## TaWS2Se2 in P3m1, P substituting for S (next to 3 Ta), 25% P
r²SCAN+rVV10 results
DOS within ~0.4 eV of E_F: 0.319 states/eV per atom

## C4Ti3W in R-3m, neutral carbon vacancy (VC) (next to 3 Ti and 3 W), 32 atoms per supercell
r²SCAN+D3(BJ)-ATM results
DOS within ~0.4 eV of E_F: 0.253 states/eV per atom

## AuCu3-type In3Sc in Pm-3m, neutral oxygen interstitial (O_i), 32 atoms per supercell
DFT-PBE results
DOS within ~0.4 eV of E_F: 0.443 states/eV per atom

## Ge2PbSi in Pmn21, bismuth atom occupying a lead lattice site (BiPb), doped with 12.5% bismuth
optB86b-vdW results
DOS within ~0.4 eV of E_F: 0.195 states/eV per atom

## CaCoMnP2 in I-4m2
MS2 results
DOS within ~0.4 eV of E_F: 0.469 states/eV per atom

## As4Mo5 in I4/m, neutral molybdenum vacancy (VMo) (12-fold site), 27 atoms per supercell
DFT (LDA) results
DOS within ~0.4 eV of E_F: 0.593 states/eV per atom

## CdI2-type PtSe2, -2% biaxial strain in the (0001) plane
PBE+D3(BJ) results
DOS within ~0.4 eV of E_F: 0.260 states/eV per atom

## ordered PtGe0.5Si0.5 in Pm, neutral interstitial silicon (Si_i), 32 atoms per supercell
DFT-PBEsol results
DOS within ~0.4 eV of E_F: 0.315 states/eV per atom

## Cu3Ni3Sn2 in Pm, cadmium atom occupying a tin lattice site (CdSn) (site 2 of 2), doped with 12.5% cadmium
WC results
DOS within ~0.4 eV of E_F: 0.543 states/eV per atom

## TaNbAl6 in C2/m, neutral Ta-on-Al antisite (next to 8 Al, 3 Nb and 1 Ta), 24-atom cell
DFT-PBEsol results
DOS within ~0.4 eV of E_F: 0.315 states/eV per atom

## Mo in Im-3m, substitutional chromium atom (CrMo), 1 of 32 replaced
DFT-PBE results
DOS within ~0.4 eV of E_F: 0.670 states/eV per atom

## ordered WGe0.75Si1.25 in Amm2, tin atom occupying a germanium lattice site (SnGe) (site 2 of 3), 1 of 6 replaced
DFT (LDA) results
DOS within ~0.4 eV of E_F: 0.194 states/eV per atom

## awaruite (FeNi3), zinc atom occupying an iron lattice site (ZnFe), doped with 12.5% zinc
SCAN results
DOS within ~0.4 eV of E_F: 0.558 states/eV per atom
spin polarization near E_F: -52.23 %
total magnetic moment per cell: 37.99 Bohr magnetons
highest spin moment of any atom: 3.146 Bohr magnetons

## MoNb2S8W in Pmm2
DFT (LDA) results
remark: doubtful
DOS within ~0.4 eV of E_F: 0.445 states/eV per atom

## Ti2C in C2/m, B substituting for C, 1 in 12
DFT-PBE results
DOS within ~0.4 eV of E_F: 0.639 states/eV per atom

## Al4C4Th in I4/m
DFT-PBEsol results
DOS within ~0.4 eV of E_F: 0.129 states/eV per atom